Calculated properties

compound; symmetry; case; functional; result
Ni3PdSi4; Pm; -2.4% uniaxial strain along [010]; DFT (PBEsol); "density of states within about 0.2 eV of the Fermi level 0.302 states/eV per atom; energy relative to the unstrained cell 1.290 meV/atom; uniaxial stress, positive in tension -0.766 GPa"
trigonal PtPbCSn; P3m1; -; r2SCAN meta-GGA; density of states within about 0.2 eV of the Fermi level 0.420 states/eV per atom
cubic Mg3GaC; Pm-3m; -; DFT (PBEsol); "density of states within about 0.2 eV of the Fermi level 0.333 states/eV per atom; shear modulus (Hill average) 46.26 GPa; Young's modulus (Hill average) 113.0 GPa; elastic constant C11 136.4 GPa; elastic constant C12 33.32 GPa; elastic constant C44 43.02 GPa"
Re2VS4Se2; -; two-dimensional crystal; DFT (PBE); density of states within about 0.2 eV of the Fermi level 0.391 states/eV per atom